Calculated properties

r2SCAN+rVV10 run on La5InSe8 in I-4 finished: electron mass (in the ab plane) = 0.85 m_e, electron mass (along c) = 1.1 m_e
r²SCAN run on La8Rh5Ir in I-4 finished: volume = 26.0 Å³ per atom